DFT results

Formula & Symmetry & System & Method & Remark & Effective mass of electrons [mₑ] \\
\hline
Sn$_4$Se$_5$S$_3$ & #8 & +2% (010) biaxial strain & DFT (PBEsol) & - & 0.30 \\
sodium lithium sulfide NaLiS$_2$ & #194 & ε_[1-100] = +1.6%, uniaxial & RPBE & doubtful: the differences between the cells may be largely numerical noise or rounding & 0.45 \\
Al$_4$Se$_3$S & #8 & same cell size and shape as Ga$_4$Se$_3$S & rev-vdW-DF2 & doubtful & 0.41 \\
Hf2SnSiO8 & I-4m2 & -4.5% biaxial strain in the (110) plane & DFT (PBEsol) & - & 0.55 \\
barium zinc hydride Ba$_2$ZnH$_6$ & #139 & - & WC & - & 0.40 \\
BaTeF$_6$ & #43 & +2% strain along [010], no Poisson relaxation & DFT (PBEsol) & - & 3.44 \\
Ga$_3$AlPAs$_3$ & #160 & +2% (0001) biaxial strain & DFT (PBEsol) & - & 0.05 \\
bismuth scandium aluminum oxide BiSc$_2$AlO$_6$ & #146 & same cell size and shape as BiFe$_2$AlO$_6$ & DFT-LDA & - & 0.88 \\
Zn$_5$SSe$_4$ & #160 & +1% (0001) biaxial strain & r2SCAN meta-GGA & - & 0.14 \\
cesium mercury chloride Cs$_2$HgCl$_4$ & #4 & -1.6% (010) biaxial strain & GLLB-SC & - & 0.91 \\
AlB3N3As & Pmm2 & - & optB88-vdW & - & 0.58 \\
Na$_2$H$_3$CO$_4$F & #11 & +2% (010) biaxial strain, out-of-plane dimension fixed & r2SCAN meta-GGA & - & 0.58 \\